First-principles data

ωB97M-V//ωB97X-D3(BJ) predicts that the gas-phase dissociative ionization e⁻ + CoCl(CO) → CoCl + CO⁺ + 2 e⁻ (remark: not checked against measurements) has a reaction threshold energy from thermochemistry at 0 K of 15.78 eV.
B2GP-PLYP-D3(BJ)//ωB97X-D3(BJ) predicts that the process IrOBr(g) + e⁻ → IrBr(g) + O⁺(g) + 2e⁻ (remark: not checked against measurements) has a reaction threshold energy from thermochemistry at 0 K of 19.12 eV.
ωB97M-V//ωB97X-D3(BJ) gives the gas-phase ion-pair dissociation e⁻ + IrHF3 → IrF3⁺ + H⁻ + e⁻ (remark: not checked against measurements; includes a large, rough spin-orbit shift; a ground state's spin is unsure) a reaction threshold energy from thermochemistry at 0 K of 12.53 eV.
B2GP-PLYP-D3(BJ)//ωB97X-D3(BJ) predicts that the gas-phase dissociative ionization e⁻ + PCl2(OEt) → PCl(OEt)⁺ + Cl + 2 e⁻ (remark: not checked against measurements) has a reaction threshold energy from thermochemistry at 0 K of 10.80 eV.
ωB97M-V//ωB97X-D3(BJ) predicts that the gas-phase dissociative electron attachment e⁻ + CFCl3 → CCl3 + F⁻ (remark: not checked against measurements) has a reaction threshold energy from thermochemistry at 0 K of 1.20 eV.
r²SCAN-D4//ωB97X-D3(BJ) gives the dissociative (e,2e) ionization of gas-phase RuH2(PF3)3 to PF3⁺ and neutral RuH2(PF3)2 (remark: not checked against measurements) a reaction threshold energy from thermochemistry at 0 K of 12.96 eV.
ωB97M-V//ωB97X-D3(BJ) gives the gas-phase dissociative ionization e⁻ + AlMe(NMe3) → Al(NMe3) + CH3⁺ + 2 e⁻ (remark: not checked against measurements) a reaction threshold energy from thermochemistry at 0 K of 12.81 eV.
r²SCAN-D4//ωB97X-D3(BJ) predicts that the gas-phase dissociative ionization e⁻ + AlEt → Al⁺ + C2H5 + 2 e⁻ (remark: not checked against measurements) has a reaction threshold energy from thermochemistry at 0 K of 8.65 eV.
B2GP-PLYP-D3(BJ)//ωB97X-D3(BJ) predicts that the gas-phase electron–BClBr2 collision process yielding the BBr2⁺ fragment ion, a neutral Cl atom and 2 free electrons (remark: not checked against measurements) has a reaction threshold energy from thermochemistry at 0 K of 12.03 eV.
r²SCAN-D4//ωB97X-D3(BJ) predicts that the dissociative (e,2e) ionization of gas-phase As(NH2)3 to NH2⁺ and neutral As(NH2)2 (remark: not checked against measurements) has a reaction threshold energy from thermochemistry at 0 K of 13.88 eV.
CCSD(T)//ωB97X-D3(BJ) gives the gas-phase dissociative electron attachment e⁻ + MeCH=NH → CH3CNH⁻ + H (parent molecule: ethanimine) (remark: not checked against measurements) a reaction threshold energy from thermochemistry at 0 K of 3.56 eV.
B2GP-PLYP-D3(BJ)//ωB97X-D3(BJ) predicts that the gas-phase ion-pair dissociation e⁻ + AsF5 → AsF4⁺ + F⁻ + e⁻ (remark: not checked against measurements) has a reaction threshold energy from thermochemistry at 0 K of 10.33 eV.
r²SCAN-D4//ωB97X-D3(BJ) predicts that the gas-phase dissociative ionization e⁻ + Ga(MeCp)Me2 → Ga(MeCp)Me⁺ + CH3 + 2 e⁻ (remark: not checked against measurements) has a reaction threshold energy from thermochemistry at 0 K of 8.25 eV.
B2GP-PLYP-D3(BJ)//ωB97X-D3(BJ) predicts that the RuH2Cl⁻ + Cl dissociation channel of electron attachment to an isolated RuH2Cl2 molecule (remark: not checked against measurements) has a reaction threshold energy from thermochemistry at 0 K of 1.43 eV.
CCSD(T)//ωB97X-D3(BJ) gives the gas-phase ion-pair formation e⁻ + ScH2 → ScH⁺ + H⁻ + e⁻ (remark: not checked against measurements) a reaction threshold energy from thermochemistry at 0 K of 8.42 eV.
ωB97M-V//ωB97X-D3(BJ) predicts that the gas-phase dissociative ionization e⁻ + TaEtCl3 → TaEtCl2 + Cl⁺ + 2 e⁻ (remark: not checked against measurements; a ground state's spin is unsure) has a reaction threshold energy from thermochemistry at 0 K of 17.68 eV.
r²SCAN-D4//ωB97X-D3(BJ) predicts that the gas-phase dissociative ionization e⁻ + RuO(OH)2 → Ru(OH)2⁺ + O + 2 e⁻ (remark: not checked against measurements; a ground state's spin is unsure) has a reaction threshold energy from thermochemistry at 0 K of 13.58 eV.
CCSD(T)//ωB97X-D3(BJ) predicts that the SnClBr2⁻ + Br dissociation channel of electron attachment to an isolated SnClBr3 molecule (remark: not checked against measurements) has a reaction threshold energy from thermochemistry at 0 K of -1.09 eV.
B2GP-PLYP-D3(BJ)//ωB97X-D3(BJ) predicts that the InI⁻ + H dissociation channel of electron attachment to an isolated InHI molecule (remark: not checked against measurements) has a reaction threshold energy from thermochemistry at 0 K of 0.09 eV.
r²SCAN-D4//ωB97X-D3(BJ) gives the gas-phase electron–SiClBrI2 collision process yielding the SiClI2⁺ fragment ion, a neutral Br atom and 2 free electrons (remark: not checked against measurements) a reaction threshold energy from thermochemistry at 0 K of 11.06 eV.
CCSD(T)//ωB97X-D3(BJ) gives the gas-phase dissociative ionization e⁻ + CH2FCH=CH2 → C2H3⁺ + CH2F + 2 e⁻ (parent molecule: 3-fluoropropene) a reaction threshold energy from thermochemistry at 0 K of 12.94 eV.
PBE0-D3(BJ)//ωB97X-D3(BJ) predicts that the gas-phase dissociative ionization e⁻ + Fe(iPr-amd) → Fe + iPr-amd⁺ (rearranged) + 2 e⁻ (iPr-amd: N,N'-diisopropylacetamidinato) (remark: not checked against measurements; a ground state's spin is unsure) has a reaction threshold energy from thermochemistry at 0 K of 8.51 eV.
B2GP-PLYP-D3(BJ)//ωB97X-D3(BJ) predicts that the gas-phase dissociative electron attachment e⁻ + Et2S → CH3CH2SCH2CH2⁻ (as loosely held pieces) + H (parent molecule: diethyl sulfide) (remark: not checked against measurements) has a reaction threshold energy from thermochemistry at 0 K of 2.47 eV.
CCSD(T)//ωB97X-D3(BJ) predicts that the gas-phase electron–AlHBr collision process yielding the AlBr⁺ fragment ion, a neutral H atom and 2 free electrons (remark: not checked against measurements) has a reaction threshold energy from thermochemistry at 0 K of 10.57 eV.